DFT results

According to r2SCAN on r2SCAN+rVV10 geometries, a surface Hf atom (bonded to 6 O, and to C of the adsorbate; 1.6 Å below the adsorbate-free surface's top heavy atom) beside intact adsorbed RuCp2 on hydroxylated m-HfO2(-111) with terminal and bridging OH coverages of 2.3 and 2.3 nm⁻² (surface coverage 0.76 nm⁻²) has a ground-state q_Bader(Hf) of 2.65 e.